According to r²SCAN+rVV10, Sr<sub>3</sub>GeSe<sub>3</sub>S [R3m, #160] has a formation energy from the elements of -1.85 eV atom⁻¹.